formula  space group  case  functional  remark  result
ScInGa2O6  R3, no. 146  fixed ScAl2InO6 cell  r²SCAN  -  mean nearest-neighbour (NN) spacing 1.926 Å; Ga-site bond length averaged over the 6 nearest neighbours 1.955 Å
AgNiPCl  R3m, no. 160  fixed AgNiPBr cell  GGA-PBEsol  -  mean nearest-neighbour (NN) spacing 2.379 Å; Cl-site bond length averaged over the 6 nearest neighbours 2.754 Å
VWS2Se2  -  two-dimensional crystal, fixed NbWS2Se2 cell  GGA-PBEsol  -  mean nearest-neighbour (NN) spacing 2.410 Å; vertical distance between the top and bottom atoms 3.086 Å; V-site bond length averaged over the 6 nearest neighbours 2.428 Å
GaAlO3  R32, no. 155  +3.6% [0001] uniaxial strain, lateral dimensions fixed  GGA-PBE  -  mean nearest-neighbour (NN) spacing 1.932 Å; shortest Al–neighbor distance in the first coordination shell 1.906 Å; longest Al–neighbour distance in the first coordination sphere 2.029 Å
Sn3CdO4  P4mm, no. 99  fixed Sn3ZnO4 cell  rVV10  -  mean nearest-neighbour (NN) spacing 2.237 Å; Cd-site bond length averaged over the 4 nearest neighbours 2.214 Å
SrTaO3  Pm-3m, no. 221  fixed BaTaO3 cell  GGA-PBE  -  mean nearest-neighbour (NN) spacing 2.233 Å; Sr-site bond length averaged over the 12 nearest neighbours 2.916 Å
ScZn5  P6/mmm, no. 191  fixed ScNi5 cell  GGA-PBE  -  mean nearest-neighbour (NN) spacing 2.447 Å; average distance from the Zn site to the atoms in its nearest-neighbour shell 2.398 Å
AuZn2Ga2  Ccc2, no. 37  fixed AuZn2Sn2 cell  GGA-PBE  doubtful: a control may not isolate what it is meant to, or may not be quite as described  mean nearest-neighbour (NN) spacing 2.641 Å; Ga-site bond length averaged over the 5 nearest neighbours 2.827 Å
TaSnSe4  -  two-dimensional crystal  GGA-PBEsol  -  mean nearest-neighbour (NN) spacing 2.608 Å; vertical distance between the top and bottom atoms 3.126 Å; unit-cell parameter a 3.607 Å; cell length b 6.722 Å; Ta-site bond length averaged over the 6 nearest neighbours 2.590 Å
WMo3N4  P-3m1, no. 164  (0001) biaxial strain, ε_∥ = +2%, ε_⊥ = 0  GGA-PBE  -  mean nearest-neighbour (NN) spacing 2.194 Å; shortest N–neighbor distance in the first coordination shell 2.172 Å; longest N–neighbour distance in the first coordination sphere 2.238 Å
RbYSn2O6  I-42m, no. 121  fixed CsYSn2O6 cell  GGA-PBEsol  -  mean nearest-neighbour (NN) spacing 2.189 Å; Rb-site bond length averaged over the 12 nearest neighbours 2.922 Å
GaAl3N4  P3m1  +3% biaxial strain in the (0001) plane, other dimensions held  GGA-PBEsol  -  mean nearest-neighbour (NN) spacing 1.931 Å; shortest N–neighbor distance in the first coordination shell 1.921 Å; longest N–neighbour distance in the first coordination sphere 1.991 Å
YGe2InTe5  P3m1, no. 156  (0001) biaxial strain, ε_∥ = -3%, ε_⊥ = 0  rev-vdW-DF2  -  mean nearest-neighbour (NN) spacing 2.913 Å; shortest Te–neighbor distance in the first coordination shell 2.838 Å; longest Te–neighbour distance in the first coordination sphere 3.170 Å
Cd3SnTe4  R3m  on the lattice of SnGe3Te4  GGA-PBEsol  -  mean nearest-neighbour (NN) spacing 3.024 Å; Cd-site bond length averaged over the 6 nearest neighbours 3.025 Å
Ag5In3Sb4  Pmm2, no. 25  (001) biaxial strain, ε_∥ = +1.6%, ε_⊥ = 0  GGA-PBEsol  -  mean nearest-neighbour (NN) spacing 2.960 Å; shortest Ag–neighbor distance in the first coordination shell 2.881 Å; longest Ag–neighbour distance in the first coordination sphere 3.452 Å
VReS4  P-6m2  +3% biaxial strain in the (0001) plane, other dimensions held  PBE+D3(BJ)  -  mean nearest-neighbour (NN) spacing 2.375 Å; shortest Re–neighbor distance in the first coordination shell 2.393 Å; longest Re–neighbour distance in the first coordination sphere 2.393 Å
Li2MoF6  P42/mnm, no. 136  fixed Li2CrF6 cell  GGA-PBEsol  -  mean nearest-neighbour (NN) spacing 1.937 Å; Mo-site bond length averaged over the 6 nearest neighbours 1.949 Å
Hf2Zr3N5  C2/m, no. 12  under +1.5% shear between [001] and [010]  GGA-PBEsol  -  mean nearest-neighbour (NN) spacing 2.234 Å; shortest N–neighbor distance in the first coordination shell 2.214 Å; longest N–neighbour distance in the first coordination sphere 2.313 Å
Mn2CoNiP2  P21/m, no. 11  under +1.5% shear between [001] and [010]  GGA-PBEsol  -  mean nearest-neighbour (NN) spacing 2.219 Å; shortest Ni–neighbor distance in the first coordination shell 2.171 Å; longest Ni–neighbour distance in the first coordination sphere 2.734 Å
PbSe  Fm-3m, no. 225  fixed PbS cell  LDA  -  mean nearest-neighbour (NN) spacing 2.923 Å; Se-site bond length averaged over the 6 nearest neighbours 2.923 Å
PtPdSi4  R-3m, no. 166  under +4.5% shear between [1-100] and [0001]  GGA-PBE  -  mean nearest-neighbour (NN) spacing 2.519 Å; shortest Pt–neighbor distance in the first coordination shell 2.521 Å; longest Pt–neighbour distance in the first coordination sphere 2.632 Å
SnGeSi2O8  P1, no. 1  (001) biaxial strain, ε_∥ = +3%, ε_⊥ = 0  r²SCAN  -  mean nearest-neighbour (NN) spacing 1.689 Å; shortest Ge–neighbor distance in the first coordination shell 1.737 Å; longest Ge–neighbour distance in the first coordination sphere 1.754 Å
MgZn3O4  P-43m, no. 215  +3% [001] uniaxial strain, lateral dimensions fixed  GGA-PBE  -  mean nearest-neighbour (NN) spacing 2.013 Å; shortest Zn–neighbor distance in the first coordination shell 2.026 Å; longest Zn–neighbour distance in the first coordination sphere 2.027 Å
CsSnCl3  Pm-3m  on the lattice of CsSnBr3  GGA-PBEsol  -  mean nearest-neighbour (NN) spacing 3.131 Å; Cl-site bond length averaged over the 2 nearest neighbours 2.892 Å